Calculated properties

r2SCAN meta-GGA gives VMnIrGa (I-4m2, #119) a 450 nm reflectance of 56 %, a 550 nm reflectance of 56 %, a 633 nm reflectance of 52 % and a 650 nm reflectance of 53 %.